Formula, Space group, Case, Method, Remark, Heat of formation [eV/atom]
Ti3Hf, P63/mmc, -, PET-OMAD-S (machine-learned potential), -, 0.02
CeSeCl, P4/nmm, -, r2SCAN, -, -2.34
MnCo2, Fd-3m, -, MACE-MPA-0 (machine-learned potential), -, 0.05
Ta2NbW3, R-3m, -, PBEsol, -, 0.07
V5Cr, Cmmm, -, optB86b-vdW, doubtful: it includes the strain energy of another functional's geometry, -0.03
Sn2Cd2SeSTe2, Pm, -, rev-vdW-DF2, -, -0.39
ScAlTe3, Imm2, periodic 1/1 multilayer, HSE06, -, -0.82
V2RuPt, Pmmm, 4 + 4 superlattice, r2SCAN, -, -0.37
BaSrGaNbO6, R-3m, periodic 2/2 multilayer, HSE06, -, -2.82
Pb5SnSe6, P4/mmm, -, LDA, -, -0.50
MgCdScN, P2/m, 3 + 3 superlattice, PBEsol, -, 0.01
TaTiIr2Rh2Zn2, P-4m2, periodic 1/1 multilayer, PET-OMat-S (machine-learned potential), -, -0.65